First-principles data

Mg2SSe (R-3m), (11-20) surface plane, d_slab = 5.6 Å by GGA-PBEsol => E_vac − E_CBM 4.21 eV
AuO2, (001) film, about 7 Å thick by PBE+D3(BJ) => DOS near EF (about ±0.2 eV) 1.080 states/eV per atom
MgCu2-type W2Zr by revPBE => DOS near EF (about ±0.4 eV) 0.489 states/eV per atom
GeHfO6Zn2 (R3) by GGA-PBEsol => S-wave velocity of the polycrystalline material 3.541 km/s, θD from the mean sound velocity 538.5 K